{"compound": "extra Ni atom in phosphosilicate glass with one P to eight Si", "system": "charge -1, Fermi level at mid-gap, mean over cells' lowest sites", "method": "r2SCAN+rVV10 on r2SCAN geometries", "remark": "not checked against measurements; the glass is a bond-switching model", "solution energy with respect to elemental bulk Ni [eV]": 3.32, "solution energy referenced to the isolated Ni atom [eV]": -1.52}
{"compound": "isolated AlN(100) slab of 8 cation planes built from the B1 (Fm-3m) phase", "system": "2×2 cell, with 2 HF taken up on each face per 32 Å² cell", "method": "one-shot HSE06 on r2SCAN+rVV10 orbitals and geometries", "remark": "not checked against measurements; it may have no barrier to the lower form; sensitive to the arrangement of H; only metastable; the k-mesh can miss a band edge", "electron affinity (EA) based on the bulk conduction band edge, averaged over the top and bottom surfaces [eV]": 2.42}
{"compound": "(CH3)2NNH2 on the (0001) surface of ruthenium precovered with 2.9 CH2CHCH2 species per nm²", "system": "1.02 nm² cell", "method": "RPBE//rev-vdW-DF2", "remark": "the same calculation in rev-vdW-DF2 missed its lab check on clean surfaces", "binding energy to the surface (negative if bound) [eV]": 0.57, "adsorption energy relative to that on the clean surface (positive = destabilized) [eV]": 1.06}
{"compound": "zircon-type HfO4Si", "system": "B_Si–Ti_Hf center, charge 0, spin 1/2, about Cs symmetry, nucleus: O with 1 Ti at 2.03 Å, 1 B at 2.27 Å and 1 Hf at 2.31 Å, with the most spin", "method": "HSE06", "remark": "a lower, rearranged state exists", "isotropic part of the ¹⁷O hyperfine tensor [MHz]": -43.1, "anisotropic part b of the ¹⁷O hyperfine interaction (A∥ = a_iso + 2b) [MHz]": -133, "electric quadrupole interaction constant eQV_zz/h of O-17 [MHz]": -15.1, "EFG asymmetry parameter η": 0.35, "Voronoi spin population of the atom [electrons]": 0.939, "N_s↑ − N_s↓ in the atom's PAW sphere [electrons]": 0.012}
{"compound": "scission by HF(aq) with H3PO4(aq) of the Si–N bond in the Si(NH2)(OH)2-NHSiH3 cluster model of SiN_x", "system": "3 further explicit waters, etchant at 1 mol/L, its parts already together, associative path", "method": "LC-ωPBE-D3(BJ)/SMD//B3LYP-D4", "remark": "this method missed its lab check; the change with temperature is unreliable; probably overstates the barrier, as another protonated group would leave first; ωB97M-V's Si-N barriers are far below those from measured etch rates", "log₁₀(k_TST/s⁻¹) per bond (80 °C, [preassociated etchant] = 1 M)": 4.0, "log₁₀(k_TST/s⁻¹) per bond (160 °C, [preassociated etchant] = 1 M)": 5.9}
{"compound": "first transition state in the aqueous oxidation of the Si-H bond of Si(OH)3-H by H2O2 with NH3", "system": "3 further explicit waters, etchant at 1 mol/L, its parts already together, multistep oxidation; at this point: Si-O forms", "method": "B3LYP-D4/C-PCM", "silicon–hydrogen separation along the bond to the leaving group [angstrom]": 1.473, "magnitude of the unstable-mode frequency [cm⁻¹]": 62, "Si···O distance for the bond being formed [angstrom]": 2.497, "attack angle relative to the bond to the leaving group [degrees]": 72}
{"compound": "a-In–Ga–Zn–O with cation ratio In:Ga:Zn = 2:1:1", "system": "O atom (neighbours Ga at 1.91 Å (which has 4 O), Zn at 1.96 Å (4 O), In at 2.24 Å (6 O), In at 2.33 Å (6 O); 2.3 Å from the defect) at an O vacancy (charge +2; the missing O was bonded to 1 In and 2 Ga; nearest metals In at 2.0 Å, Ga at 2.6 Å, Ga at 2.7 Å, Zn at 3.1 Å and Zn at 3.3 Å), 1 eV broadening, energy scale calibrated to ZnO's measured peak", "method": "LAK with a full core hole on r2SCAN geometries", "remark": "not checked against measurements; a learned potential made the glass", "maximum cross-section σ_max of the 1st of 4 O K-edge absorption peaks [Mb]": 0.80, "O K-edge XAS peak cross-section (peak 2 of 4) [Mb]": 0.69, "O K-edge absorption cross section at the 3rd of 4 peaks [Mb]": 0.58, "σ_abs at the 4th of 4 O K-edge maxima [Mb]": 0.39}
{"compound": "amorphous In-Ga-Zn oxide (In:Ga:Zn = 1:3:2)", "system": "O atom (bonded to 1 In and 2 Ga; to 2 In and 2 Ga without the defect; 2.58 Å from the defect) at an O vacancy (charge +2; the missing O was bonded to 1 In, 2 Ga and 1 Zn; nearest metals In at 2.0 Å, Ga at 2.3 Å, Zn at 2.4 Å, Ga at 2.4 Å and In at 2.7 Å)", "method": "r2SCAN", "remark": "not checked against measurements; a learned potential made the glass; includes a lasting rearrangement of the glass; without the cell's charged background, about 0.2 eV higher per unit of positive charge; with the core hole its sign may differ", "initial-state ΔBE(O 1s) vs. the O mean in the defect-free film [eV]": 0.46, "initial-state oxygen 1s core-electron binding energy minus that of the same atom without the defect [eV]": 0.24}
{"compound": "cubic BN", "space_group": "F-43m", "system": "C_N–Mg_B center, charge -1, spin 1/2, about C3v symmetry, nucleus: Mg with 3 N at 1.83 Å and 1 C at 1.88 Å, part of the defect, 1.88 Å from the atom with the most spin", "method": "PBEsol on HSE06 geometries", "²⁵Mg NQCC [MHz]": 11.6, "Voronoi spin population of the atom [electrons]": 0.085}
{"compound": "a-In–Ga–Zn–O with cation ratio In:Ga:Zn = 2:3:1", "system": "Ga atom (neighbours O at 1.86, 1.86, 1.91 and 2.11 Å; H at 1.63 Å; nearest metal Zn at 2.97 Å; 1.63 Å from the defect) at an O vacancy holding one H (charge -1; as H on metal; the missing O was bonded to 1 In, 2 Ga and 1 Zn; nearest metals Ga at 1.6 Å, Ga at 1.8 Å, Zn at 2.5 Å, In at 2.8 Å and Ga at 3.3 Å)", "method": "r2SCAN", "remark": "not checked against measurements; a learned potential made the glass; metals trap two of the electrons, and in HSE06 such forms are almost never as stable as charge +1; without the cell's charged background, about 0.2 eV higher per unit of positive charge; with the core hole its sign may differ", "initial-state ΔBE(Ga 1s) vs. the Ga mean in the defect-free film [eV]": -0.42, "initial-state gallium 1s core-electron binding energy minus that of the same atom without the defect [eV]": -0.42}
{"compound": "(100)-oriented MgO with a clean surface", "system": "ligand transfer O* + NbCl5 → O-NbCl4* + Cl*, which hands Cl to a top Mg atom (originally bonded to 5 O), 1.41 nm² cell", "method": "r2SCAN+rVV10", "ZPE correction to the adsorption energy before reaction [eV]": 0.01}
{"compound": "O vacancy with added NH near the interface of SiO2 on Si(001) (model 2)", "system": "0.2 Å into the amorphous SiO2 from interface 1", "method": "HISS", "remark": "one site in one model; not checked against measurements", "E_pass with N2 and H2 molecules, E_F at midgap of Si, negative means exothermic [eV]": -3.18, "NH3-based passivation reaction energy with H2 by-product (negative if exothermic), Fermi energy at mid-gap of silicon [eV]": -1.95}
{"compound": "(001) face of bare monoclinic HfO2", "system": "ordered monolayer of the carboxylic acid C12H25NO2 (R-COOH → RCOO* + H*, R = 11-aminoundecyl, H* on a surface anion), 3.79 molecules per nm², 1 per cell", "method": "BEEF-vdW on rev-vdW-DF2 geometries", "remark": "this kind of calculation missed its lab check; such changes were mostly too negative; the surface may rebuild to a lower form; includes a rearrangement of the surface", "vacuum level shift ΔE_vac on coating, excluding band bending [eV]": -2.69}
{"compound": "monoclinic Ga2O3", "system": "Fe_Ga–Mg_Ga center, charge 0, spin 2, on the Ga site with 6 O at a mean 2.00 Å and the Ga site with 6 O at a mean 2.00 Å, about C1 symmetry, nucleus: Ga with 4 O at 1.82 to 1.88 Å, 3.33 Å from the atom with the most spin", "method": "r2SCAN on HSE06 geometries", "⁶⁹Ga quadrupolar coupling constant C_Q [MHz]": 17.7, "Voronoi spin population of the atom [electrons]": 0.007}
{"compound": "defect complex of an oxygen vacancy and an added hydrogen atom near the a-ZrO2/a-Al2O3 heterointerface", "system": "0.1 Å into the amorphous Al2O3 from interface 1", "method": "r2SCAN", "remark": "one site in one model; not checked against measurements", "energy gain on capture of a free H atom (positive if bound) without change of the charge state +1 [eV]": 3.70, "energy gain on capture of a free H atom (positive if bound) without change of the charge state 0 [eV]": 2.59}
{"compound": "amorphous Ga-Zn oxide (Ga:Zn = 5:1)", "system": "O atom (bonded to 2 Ga and 1 Zn; 3.97 Å from the defect) at an O vacancy with one H 2.9 Å away (charge -1; as H on metal; the missing O was bonded to 3 Ga; the metals nearest to the vacant site are Ga at 1.6 Å, Ga at 1.6 Å, Ga at 2.1 Å, Ga at 3.4 Å and Ga at 3.4 Å)", "method": "r2SCAN", "remark": "not checked against measurements; a learned potential made the glass; metals trap two of the electrons; without the cell's charged background, about 0.2 eV higher per unit of positive charge; with the core hole its sign may differ", "initial-state ΔBE(O 1s) vs. the O mean in the defect-free film [eV]": -0.19, "initial-state oxygen 1s core-electron binding energy minus that of the same atom without the defect [eV]": -0.14}